{"formula": "3R-molybdenum(IV) selenide", "case": "2D sheet, layer number N = 1", "xc": "rev-vdW-DF2", "formation energy [eV/atom]": -0.6}
{"formula": "HfSnPtSe6", "sg": "P3m1", "case": "neutral Sn-on-Se antisite (site 5 of 6), 36-atom cell", "xc": "PBE+D3(BJ)", "remark": "doubtful: the moment doesn't fit the electron count, so bands are partly filled on this k-mesh", "net spin moment of the cell [μB]": 0.604, "largest spin moment on one atom [μB]": 0.026}
{"formula": "ordered PbS0.4Se0.6", "sg": "C2/m", "case": "(110) slab, film thickness 4.1 Å", "xc": "r²SCAN+rVV10", "remark": "doubtful: it includes the strain energy of another functional's geometry", "surface energy [J/m2]": 0.5}
{"formula": "ordered Al0.5In0.25Ga0.25Te0.25Se0.75", "sg": "Cm", "case": "2D sheet, layer count 2", "xc": "HSE06@PBE", "calculated smallest direct gap [eV]": 2.189}